Computed values

Task: estimate the rev-vdW-DF2 result for a cyclopentadienyl (Cp) adlayer on Si/Ti-terminated Ti5Si3(0001) (slab area 1.44 × 10⁻¹⁴ cm² per cell) (remark: not checked against measurements).
Answer: E_form per adsorbate (mean, 2.1 nm⁻², reference states CH4(g), H2(g)) 3.87 eV, E_form per adsorbate (mean, 3.5 nm⁻², reference states CH4(g), H2(g)) 4.80 eV and E_form per adsorbate (mean, 4.2 nm⁻², reference states CH4(g), H2(g)) 5.05 eV

Task: estimate the r2SCAN meta-GGA result for an O atom (bonded to 1 In, 1 Ga and 2 Zn; 3.24 Å from the defect) at interstitial H (charge -1; as H on metal; nearest metals In at 1.8 Å, Zn at 1.9 Å, Ga at 2.7 Å, Zn at 2.8 Å and In at 3.6 Å) in amorphous indium gallium zinc oxide with an atomic ratio of In:Ga:Zn = 2:1:2 (remark: not checked against measurements; a learned potential made the glass; usually not the lowest form at this charge; includes a lasting rearrangement of the glass; without the cell's charged background, about 0.2 eV higher per unit of positive charge; with the core hole its sign may differ).
Answer: initial-state O 1s binding energy relative to the average for oxygen in the defect-free film 0.18 eV and initial-state O 1s core-level binding energy shift relative to the same atom in the defect-free structure 0.12 eV